Task: estimate the PBE0-D3(BJ)/SMD//B3LYP-D4 with no outer waters result for the aqueous-phase displacement of H2O from the [Zn(H2O)6]²⁺ ion by F⁻ to form [ZnF(H2O)5]⁺ (remark: the same calculation in ωB97M-V/SMD missed its lab check; the method's mean absolute error on like measurements is 8.8 log units).
Answer: log10 of the stability constant at 25 °C 13.0

Task: estimate the PBE0-D3(BJ)/SMD//B3LYP-D4 with 12 explicit outer waters result for the aqueous equilibrium [Ru(H2O)6]³⁺ + P2O7⁴⁻ ⇌ [Ru(P2O7)(H2O)4]⁻ + 2 H2O (ligand, in any protonation state: pyrophosphate) (remark: the same calculation in ωB97M-V/SMD missed its lab check; the method's mean absolute error on like measurements is 2.2 log units).
Answer: log10 of the stability constant at 25 °C 19.7

Q: What does LC-ωPBE-D3(BJ)/SMD//B3LYP-D4 with no outer waters give for the formation of [Fe(C5H7O2)(H2O)4]⁺ from [Fe(H2O)6]²⁺ and C5H7O2⁻ with release of 2 H2O in aqueous solution (ligand, in any protonation state: acetylacetonate) (remark: the same calculation in ωB97M-V/SMD missed its lab check; the method's mean absolute error on like measurements is 8.8 log units)?
A: The log10 of the stability constant at 25 °C is 15.6.

Q: What does ωB97M-V/SMD//B3LYP-D4 with 12 explicit outer waters plus a DLPNO-CCSD(T) correction found without them give for the aqueous equilibrium [In(H2O)6]³⁺ + Cl⁻ ⇌ [InCl(H2O)5]²⁺ + H2O (remark: the same calculation in ωB97M-V/SMD missed its lab check; the method's mean absolute error on like measurements is 2.3 log units)?
A: The log10 of the stability constant at 25 °C is 3.2.

Q: What does DLPNO-CCSD(T)/CBS//B3LYP-D4 plus ωB97M-V/SMD solvation with no outer waters give for the aqueous equilibrium [Al(H2O)6]³⁺ + C3H5O3⁻ ⇌ [Al(C3H5O3)(H2O)4]²⁺ + 2 H2O (ligand, in any protonation state: L-lactate) (remark: the same calculation in ωB97M-V/SMD missed its lab check; the method's mean absolute error on like measurements is 9.5 log units)?
A: The log10 of the stability constant at 25 °C is 13.3.

Q: What does PBE0-D3(BJ)/SMD//B3LYP-D4 with 12 explicit outer waters give for the solution-phase equilibrium C4H4O6²⁻ + [Ba(H2O)9]²⁺ ⇌ [Ba(C4H4O6)(H2O)7]⁰ + 2 H2O (solvent: water) (ligand, in any protonation state: L-tartrate) (remark: the same calculation in ωB97M-V/SMD missed its lab check; the method's mean absolute error on like measurements is 2.2 log units)?
A: The log10 of the stability constant at 25 °C is 3.7.

Q: What does r²SCAN-D4/SMD//B3LYP-D4 with 12 explicit outer waters give for the aqueous equilibrium [Cu(H2O)4]⁺ + C2H3N ⇌ [Cu(C2H3N)(H2O)3]⁺ + H2O (ligand, in any protonation state: acetonitrile) (remark: the same calculation in ωB97M-V/SMD missed its lab check; the method's mean absolute error on like measurements is 1.9 log units)?
A: The log10 of the stability constant at 25 °C is 8.1.

Task: estimate the PBE0-D3(BJ)/SMD//B3LYP-D4 with 12 explicit outer waters result for the reaction [Cu(CN)(H2O)3] + CN⁻ ⇌ [Cu(CN)2(H2O)2]⁻ + H2O in aqueous solution (ligand, in any protonation state: cyanide) (remark: the same calculation in ωB97M-V/SMD missed its lab check; the method's mean absolute error on like measurements is 2.2 log units).
Answer: log10 of the stability constant at 25 °C 11.2

Task: estimate the PBE0-D3(BJ)/SMD//B3LYP-D4 with 12 explicit outer waters result for the reaction of aqueous [Sn(H2O)5]2+ with Cl- to form [SnCl(H2O)3]+ and 2 H2O (remark: the same calculation in ωB97M-V/SMD missed its lab check; the method's mean absolute error on like measurements is 2.2 log units).
Answer: log10 of the stability constant at 25 °C -0.7

Q: What does DLPNO-CCSD(T)/CBS//B3LYP-D4 plus ωB97M-V/SMD solvation with no outer waters give for [Y(H2O)8]³⁺(aq) + HO2⁻(aq) ⇌ [Y(HO2)(H2O)6]²⁺(aq) + 2 H2O (ligand, in any protonation state: peroxide) (remark: the same calculation in ωB97M-V/SMD missed its lab check; the method's mean absolute error on like measurements is 9.5 log units)?
A: The log10 of the stability constant at 25 °C is 16.1.

Q: What does PBE0-D3(BJ)/SMD//B3LYP-D4 with no outer waters give for the solution-phase equilibrium C2H6O7P2²⁻ + [Sn(H2O)5]²⁺ ⇌ [Sn(C2H6O7P2)(H2O)3]⁰ + 2 H2O (solvent: water) (ligand, in any protonation state: 1-hydroxyethane-1,1-diphosphonate) (remark: the same calculation in ωB97M-V/SMD missed its lab check; the method's mean absolute error on like measurements is 8.8 log units)?
A: The log10 of the stability constant at 25 °C is 19.9.

Task: estimate the ωB97M-V/C-PCM//B3LYP-D4 with no outer waters result for the aqueous equilibrium [Ga(CH3N5)(OH)(H2O)4]²⁺ + CH2N5⁻ ⇌ [Ga(CH3N5)2(OH)2(H2O)2]⁺ + H2O (ligand, in any protonation state: 5-aminotetrazolate) (remark: the same calculation in ωB97M-V/SMD missed its lab check).
Answer: log10 of the stability constant at 25 °C 14.2

Q: What does ωB97M-V/SMD//B3LYP-D4 with no outer waters give for the aqueous equilibrium [Co(H2O)6]²⁺ + C10H12N2O8⁴⁻ ⇌ [Co(C10H12N2O8)(H2O)]²⁻ + 5 H2O (ligand, in any protonation state: ethylenediaminetetraacetate) (remark: this method missed its lab check; the method's mean absolute error on like measurements is 8.1 log units)?
A: The log10 of the stability constant at 25 °C is 43.8 and the standard-state reaction Gibbs free energy (25 °C) is -249.8 kJ mol⁻¹.

Q: What does LC-ωPBE-D3(BJ)/SMD//B3LYP-D4 with no outer waters give for the conversion of aqueous [Sr(H2O)9]²⁺ to [Sr(C2H3O2)(H2O)8]⁺ by uptake of C2H3O2⁻ and loss of H2O (ligand, in any protonation state: acetate) (remark: the same calculation in ωB97M-V/SMD missed its lab check; the method's mean absolute error on like measurements is 8.8 log units)?
A: The log10 of the stability constant at 25 °C is 2.1.

Task: estimate the DLPNO-CCSD(T)/CBS//B3LYP-D4 plus ωB97M-V/SMD solvation with no outer waters result for the formation of [Zn(CH3S)(H2O)4]⁺ from [Zn(H2O)6]²⁺ and CH3S⁻ with release of 2 H2O in aqueous solution (ligand, in any protonation state: methanethiolate) (remark: the same calculation in ωB97M-V/SMD missed its lab check; the method's mean absolute error on like measurements is 9.5 log units).
Answer: log10 of the stability constant at 25 °C 17.5

Task: estimate the ωB97M-V/SMD//B3LYP-D4 with no outer waters result for the substitution of F⁻ for H2O in [MoF2(H2O)4]⁺ to form [MoF3(H2O)3] in aqueous solution (remark: this method missed its lab check; the method's mean absolute error on like measurements is 8.1 log units).
Answer: log10 of the stability constant at 25 °C 15.5 and standard-state reaction Gibbs free energy (25 °C) -88.8 kJ mol⁻¹

Q: What does PBE0-D3(BJ)/SMD//B3LYP-D4 with 12 explicit outer waters give for the solution-phase equilibrium C7H4O3²⁻ + [Cu(H2O)6]²⁺ ⇌ [Cu(C7H4O3)(H2O)4]⁰ + 2 H2O (solvent: water) (ligand, in any protonation state: salicylate) (remark: the same calculation in ωB97M-V/SMD missed its lab check; the method's mean absolute error on like measurements is 2.2 log units)?
A: The log10 of the stability constant at 25 °C is 14.8.

Task: estimate the PBE0-D3(BJ)/SMD//B3LYP-D4 with 12 explicit outer waters result for the aqueous equilibrium [ScCl(H2O)7]²⁺ + Cl⁻ ⇌ [ScCl2(H2O)5]⁺ + 2 H2O (remark: the same calculation in ωB97M-V/SMD missed its lab check; the method's mean absolute error on like measurements is 2.2 log units).
Answer: log10 of the stability constant at 25 °C 3.6

Task: estimate the r²SCAN-D4/SMD//B3LYP-D4 with no outer waters result for [In(H2O)6]³⁺(aq) + C6H12NO4⁻(aq) ⇌ [In(C6H12NO4)(H2O)3]²⁺(aq) + 3 H2O (ligand, in any protonation state: bicinate) (remark: the same calculation in ωB97M-V/SMD missed its lab check; the method's mean absolute error on like measurements is 8.8 log units).
Answer: log10 of the stability constant at 25 °C 21.7

Task: estimate the LC-ωPBE-D3(BJ)/SMD//B3LYP-D4 with no outer waters result for C2F3O2⁻ binding to [Al(H2O)6]³⁺ in water (giving [Al(C2F3O2)(H2O)5]²⁺ + H2O) (ligand, in any protonation state: trifluoroacetate) (remark: the same calculation in ωB97M-V/SMD missed its lab check; the method's mean absolute error on like measurements is 8.8 log units).
Answer: log10 of the stability constant at 25 °C 6.5

Q: What does r²SCAN-D4/SMD//B3LYP-D4 with no outer waters give for the aqueous-phase ligand substitution [SnCl2(H2O)2] + Cl⁻ → [SnCl3]⁻ + 2 H2O (remark: the same calculation in ωB97M-V/SMD missed its lab check; the method's mean absolute error on like measurements is 8.8 log units)?
A: The log10 of the stability constant at 25 °C is 9.9.

Task: estimate the ωB97M-V/SMD//B3LYP-D4 with 12 explicit outer waters result for the aqueous equilibrium [In(H2O)6]³⁺ + C3H3N2⁻ ⇌ [In(C3H4N2)(OH)(H2O)4]²⁺ + H2O (ligand, in any protonation state: pyrazole) (remark: this method missed its lab check; the method's mean absolute error on like measurements is 1.8 log units; a structure keeps a stray imaginary mode).
Answer: log10 of the stability constant at 25 °C 14.4 and standard-state reaction Gibbs free energy (25 °C) -82.4 kJ mol⁻¹

Task: estimate the r²SCAN-D4/SMD//B3LYP-D4 with no outer waters result for the aqueous-phase displacement of H2O from the [Co(H2O)6]²⁺ ion by Br⁻ to form [CoBr(H2O)5]⁺ (remark: the same calculation in ωB97M-V/SMD missed its lab check; the method's mean absolute error on like measurements is 8.8 log units).
Answer: log10 of the stability constant at 25 °C 5.9

Q: What does r²SCAN-D4/SMD//B3LYP-D4 with 12 explicit outer waters give for the aqueous equilibrium [Cr(H2O)6]³⁺ + C6H4O2²⁻ ⇌ [Cr(C6H4O2)(H2O)4]⁺ + 2 H2O (ligand, in any protonation state: catecholate) (remark: the same calculation in ωB97M-V/SMD missed its lab check; the method's mean absolute error on like measurements is 1.9 log units)?
A: The log10 of the stability constant at 25 °C is 20.8.